Computed values

Q: What does DFT (r2SCAN) give for Pd6Au5Te (space group Immm)?
A: The unscreened free-carrier plasma energy ħω_p is 4.23 eV, the minimum Drude plasma frequency over polarization directions is 3.89 eV, the plasmonic figure of merit −ε′/ε″ at 633 nm is 0.39, the solar absorptance αs (opaque) is 37 %, the daylight transmittance of a 10 nm film is 28 % and the bandwidth of hyperbolic dispersion is 0.00 eV.

Q: What does DFT (r2SCAN) give for Mg6AlO8 (space group Fm-3m)?
A: The unscreened free-carrier plasma energy ħω_p is 1.45 eV, the lowest plasmon frequency is 1.62 eV, the width of the transparency window above the plasmon is 7.23 eV, the solar absorptance αs (opaque) is 74 %, the daylight transmittance of a 10 nm film is 96 % and the interband ε2 averaged over 800–2500 nm is 4.7.

Task: estimate the DFT (r2SCAN) result for MnFeIr2 (space group P4/mmm).
Answer: unscreened free-carrier plasma energy ħω_p 4.49 eV, minimum Drude plasma frequency over polarization directions 3.91 eV, solar absorptance αs (opaque) 36 %, daylight transmittance of a 10 nm film 7 %, bandwidth of hyperbolic dispersion 0.00 eV and interband ε2 averaged over 800–2500 nm 38

Q: What does DFT (r2SCAN) give for TaMoIr2 (space group I4/mmm)?
A: The unscreened free-carrier plasma energy ħω_p is 7.32 eV, the minimum Drude plasma frequency over polarization directions is 6.76 eV, the lowest plasmon frequency is 13.71 eV, the solar absorptance αs (opaque) is 37 %, the daylight transmittance of a 10 nm film is 13 % and the bandwidth of hyperbolic dispersion is 0.00 eV.